Computed values

We ran r2SCAN on trigonal intermetallic CoAl in P3m1 and found that its density of states within about 0.4 eV of the Fermi energy is 0.598 states/eV per atom, its spin polarization near E_F is -42.72 % and its maximum local spin moment is 2.069 Bohr magnetons.
We ran MEAM (force field) on rhombohedral intermetallic Fe2CoNi4 in R3m and found that its Hill shear modulus is 77.14 GPa, its Hill Young's modulus E_H is 203.8 GPa, its C11 is 316.0 GPa, its C12 is 137.3 GPa, its C13 is 119.5 GPa and its C33 is 326.2 GPa.